Calculated properties

crystal  symmetry  system  theory  remark  result  experiment
MnPSe$_4$  #12  two-dimensional (2D) nanosheet, 1 layer  r²SCAN+rVV10  doubtful: it includes the strain energy of another functional's geometry  formation energy -0.26 eV/atom  -
BaMgAuGa2  Imm2  -  PET-OMAD-S (machine-learned potential)  -  bulk modulus 53 GPa  -
HfTe2Cl2  C2/m  (001) surface, 12.9 Å film  HSE  doubtful: it includes the strain energy of another functional's geometry  surface energy -0.11 J/m2  -
TaRuRhGa  I-4m2  (100) surface, 4.1 Å film  GGA-PBEsol  -  surface energy 2.48 J/m2  -
Pb$_4$O$_7$Br  #44  close pair  CHGNet 0.3.0 (machine-learned potential)  -  interaction energy of the pair (negative for attraction) 0.882 eV  -
LaAuZnAs2  P3m1  (11-20) surface, 8.6 Å film  HSE  -  electron affinity 3.03 eV  -
Co$_3$Fe$_4$  #139  (100) facet, 4.2 Å film  HSE  doubtful: it includes the strain energy of another functional's geometry  surface energy 2.71 J/m2  -
A15 IrV$_3$  -  Sn atom occupying an Ir lattice site, 1 in 8  optB88-vdW  doubtful: it includes the strain energy of another functional's geometry  substitution energy 2.43 eV  -
Nb3Ir  Pm-3n  Zn substituting for Ir, 1 in 8  r²SCAN  -  lattice constant a 5.149 Å; mean distance from the doped site to its 12 nearest neighbours 2.884 Å; change in volume per atom -0.084 %  -
NiPd$_2$Pt$_3$Co$_4$  #123  -  GGA-PBEsol  -  lowest optical phonon at the zone centre (negative if imaginary) 51.42 cm⁻¹  -
HgCd$_3$Se$_2$Te$_2$  #6  Sb atom occupying a Se lattice site (next to 3 Cd and 1 Hg), 1 in 8  MS-B86bl  doubtful: it includes the strain energy of another functional's geometry  substitution energy 1.60 eV  -
Ga$_2$InN$_2$As  #44  (010) facet, 7.3 Å film  MACE-MPA-0 (machine-learned potential)  -  surface energy 0.55 J/m2  -
Sr2AgGa  Amm2  Ba substituting for Sr (next to 4 Ag and 3 Ga), 1 in 12  HSE  doubtful: it includes the strain energy of another functional's geometry  substitution energy 0.08 eV  -
HfSbS$_4$  #12  two-dimensional (2D) nanosheet, 2 layers  r²SCAN+D3(BJ)  doubtful  work function 5.95 eV  -
NbRhO$_4$  #13  (010) facet, 17.1 Å film  r²SCAN+D3(BJ)  -  surface energy 1.83 J/m2  -
Nb6VPt  I4/mmm, No. 139  -  GGA-PBEsol  without LO-TO splitting  highest zone-center phonon 253 cm-1  -
IrRuCa$_2$O$_6$  #12  -  rMS-RPBEl  -  density of states within about 0.4 eV of the Fermi level 0.441 states/eV per atom; spin polarisation near the Fermi level -10.84 %; largest spin moment on one atom 1.261 μB  -
Ba2Ti6O13  C2/m  Y substituting for Ba, 1 in 4  HSE  -  density of states within about 0.4 eV of the Fermi level 0.137 states/eV per atom  -
Ti$_2$HfC$_2$N  #107  (110) facet, 6.6 Å film  optB88-vdW  -  density of states within about 0.2 eV of the Fermi level 0.285 states/eV per atom  -
CdPb$_3$SSe$_3$  #44  two-dimensional (2D) nanosheet, 2 layers  rVV10  -  cleavage energy 0.52 J/m2  -
Ba2NiAuAs2  P-6m2  neutral Au interstitial, 24-atom cell  r²SCAN  doubtful: a label or description may not fit the structure that was computed  largest shift of a host atom 2.343 Å  -
karrooite (MgTi2O5)  Cmcm  Ag substituting for Mg, 1 in 6  RS-DDH  doubtful  theoretical widest gap near the Fermi level 2.614 eV  undoped MgTi2O5 (pseudobrookite, Cmcm): band gap = 3.4 eV
Fe6Mn2Co  R-3  -  r²SCAN  doubtful: the cell isn't fully relaxed  magnetic moment 2.64 μB/atom  -
Ti$_3$Te  #221  (111) facet, 14.1 Å film  mBEEF  -  work function 3.84 eV  -